HSE06 (relaxed in HSE06) gives fluorine interstitial (F_i) in amorphous In-Ga oxide with In:Ga = 2:1 (site occupied as fluoride at defect charge -1, F lying 2.07 Å from one Ga and 2.24 and 2.29 Å from two In cations, electron chemical potential at the CBM, ½F2 reference state) (remark: a learned potential made the glass; not checked against measurements; one site in one model) a defect formation energy, q = -1 of -2.00 eV.
rev-vdW-DF2 gives a stack of α-In2Se3-type Ga2Se3 (fourfold side down), α-In2Se3-type Ga2Se3 (fourfold side down) and α-In2Se3-type Ga2Se3 (fourfold side up) (bottom to top) in AbBcA BcCaB CbAaC stacking (atomic planes listed from the bottom, A/B/C for anions and a/b/c for cations) (remark: not checked against measurements) a unit-cell parameter frozen at the single-layer value of 3.808 angstrom.
scalar-relativistic CCSD(T) gives an isolated pair of neutral Zn and Hg atoms (lowest electronic state found, relative to the separate atoms) (remark: not checked against measurements) a pair interaction energy at an interatomic distance of 0.8 Å of 505.9 eV, a pair interaction energy at an interatomic distance of 0.9 Å of 313.6 eV, a pair interaction energy at an interatomic distance of 1 Å of 199.9 eV, a pair interaction energy at an interatomic distance of 1.1 Å of 129.1 eV, a pair interaction energy at an interatomic distance of 1.2 Å of 83.01 eV and a pair interaction energy at an interatomic distance of 1.3 Å of 53.77 eV.
DD-r2SCAN predicts that the Cu_Ga defect in zinc-blende GaAs in F-43m (most stable configuration of each charge state) has a defect relaxation volume for q = 0 of -5.0 Å^3, a dE_f/dε for biaxial strain in the (001) plane, tension positive, q = 0 of 27 meV/%, a strain sensitivity of the defect formation energy under [110] uniaxial tensile stress, signed minimum over orientations (q = 0) of 2 meV/% and a strain derivative of the defect formation energy for uniaxial stress along [110] (tensile strain positive), charge state 0, maximum over defect orientations of 24 meV/%.
r2SCAN+rVV10 with HSE06 band edges gives S on Sb's site in zinc-blende InSb in F-43m (in the growth that favours it most, with chemical potentials relative to the elements of -1.04 eV for S and -0.03 eV for Sb) (remark: an unsure finite-size correction; not checked against measurements) an E_f(q = +1, E_F = E_VBM) of 0.23 eV and a defect formation energy at mid-gap of 0.41 eV.
r2SCAN gives the B_i defect in TiN in Fm-3m (alternative low-energy site, B coordinated by 4 N, 1.84 Å from the nearest ideal N position) a shortest B-N interatomic distance of 1.61 angstrom.
ωB97M-V/SMD//B3LYP-D4 gives the etch reaction in which HBr in water breaks the Zn-O bond of Zn(OH)(H2O)2-OZn(OH)(H2O)2 (a cluster mimicking IGZO, ITO or another oxide of In, Ga, Zn or Sn) (3 extra explicit H2O, [preassociated etchant] = 1 M, via initial coordination of the entering group to the metal) (remark: this method missed its lab check; the metal has fewer neighbors than in many solids, so may react far more easily than its film; the metal may hold too few waters; ωB97M-V's barriers on metals are below measured ones; forms with a further bridge, which can be much lower, were left out) a ΔG‡ at 25 °C (maximum rise in G from the reactants or any prior minimum) of 37.0 kJ/mol and a common logarithm of the transition-state theory (TST) rate per bond per second with 1 molar pre-associated etchant at 25 °C of 6.3.
rev-vdW-DF2 gives an ordered monolayer of the aminosilane C22H49NSi (O-H* + R-SiMe2(NMe2) → O-SiMe2R* + HNMe2, R = octadecyl) on 4H-SiC(0001), with one OH on each top Si atom (remark: not checked against measurements; on the hexagonally stacked one of this polytype's two terraces; a small difference, which magnifies errors) a reaction energy ΔE_r per molecule inserted into the monolayer (from 2.04 to 2.44 molecules/nm², negative if downhill) of -0.6 eV and a reaction energy ΔE_r per molecule inserted into the monolayer (from 2.44 to 3.05 molecules/nm², negative if downhill) of -1.2 eV.
r2SCAN gives interstitial W in alpha-Al2O3 in R-3c (in its lowest form at each charge) (remark: the supercell may bias an open shell's anisotropy; not checked against measurements) a dΔE_f/dε for (001) in-plane biaxial strain (positive in tension), q = +1, ε_F = 0 at the VBM of -416 meV/%, a strain derivative of the defect formation energy for uniaxial stress along [100] (tensile strain positive), charge state +1, E_F at the VBM, minimum over defect orientations of -163 meV/% and a maximum strain derivative of the defect formation energy over orientations, uniaxial tension along [100], charge state +1, Fermi level at the VBM of -137 meV/%.
HSE06 on r2SCAN geometries predicts that an In atom (bonded to 6 O; to 5 O without the defect; 2.68 Å from the defect) at interstitial H (charge -1; as a hydroxyl; nearest metals Zn at 2.4 Å, Zn at 2.4 Å, In at 2.6 Å, In at 2.7 Å and In at 2.9 Å) in amorphous In-Ga-Zn oxide (In:Ga:Zn = 3:1:2) (remark: such values missed their lab check, which had only other elements; a learned potential made the glass; the structure isn't a minimum in HSE06; it may ionize in a larger cell; metals trap two of the electrons, and in HSE06 such forms are almost never as stable as charge +1; includes a lasting rearrangement of the glass) has a ¹¹⁵In C_Q of -168 MHz.
LAK on r2SCAN geometries gives a Zn atom (bonded to 4 O at 1.89 to 2.00 Å) in amorphous In-Ga-Zn oxide (In:Ga:Zn = 1:1:2) (defect-free, quenched sample 6) (remark: such values missed their lab check; a learned potential made the glass; the sign means little, as η is near 1) a ⁶⁷Zn quadrupolar coupling constant C_Q of -12.2 MHz.
ωB97M-V//ωB97X-D3(BJ) gives the gas-phase dissociation nOctSH → CH3CH2CH2CH2CH2CH2CH2CH2 + SH (parent molecule: 1-octanethiol) (remark: not checked against measurements) a bond dissociation energy D_0 of 3.17 eV.